DFT-PBEsol predicts that Al3CoRu2 in P4/mmm has an atomic volume of 12.6 Å³ per atom.
MACE-MPA-0 (machine-learned potential) gives Cd3Mg2S4Se in R3m an atomic volume of 25.8 Å³ per atom.
DFT-HSE06 predicts that ThCr2Si2-type GdIr2Si2 has an atomic volume of 16.5 Å³ per atom.
SCAN+rVV10 gives MnNiO6Pd in P312 an atomic volume of 10.4 Å³ per atom.